Computed values

* SiP (silicon phosphide) (No. 194): diffusion Monte Carlo on cohesion (with LDA's fixed nodes, against r2SCAN) cohesive energy correction ΔE_coh from diffusion quantum Monte Carlo -0.02 eV atom⁻¹
* Ca2PH (R-3m): diffusion Monte Carlo on cohesion (with LDA's fixed nodes, against r2SCAN) cohesive energy correction ΔE_coh from diffusion quantum Monte Carlo -0.22 eV atom⁻¹